Task: estimate the r2SCAN result for KCo$_{2}$As$_{2}$ (#139).
Answer: resistivity times mean free path, ρλ (along c) 117.6 10⁻¹⁶ Ω m²

Task: estimate the PBEsol+SOC result for Li$_{2}$In (#63).
Answer: density of states within about 0.2 eV of the Fermi level 0.270 states/eV per atom